{"compound": "a-ZrO2-coated a-Al2O3", "system": "Zr atom (bonded to 6 O at 2.05 to 2.60 Å; 2.1 Å from the defect's centre; 1.6 Å into the amorphous ZrO2 from the interface) at an O vacancy (charge 0; 1.8 Å into the amorphous ZrO2 from the interface) in a stack", "method": "PBEsol ΔSCF on HSE06 geometries", "remark": "atoms' shifts narrowly missed their lab check; one small model of the interface", "Zr 3d BE shift (reference: mean peak position inside the amorphous ZrO2, defect absent) [eV]": -0.96, "Zr 3d binding energy shift due to initial-state effects, relative to the line averaged over the interior of the amorphous ZrO2 before the defect is introduced [eV]": -0.19, "final-state shift ΔE_FS(Zr 3d) vs. the mean line inside a-ZrO2 without the defect [eV]": -0.77}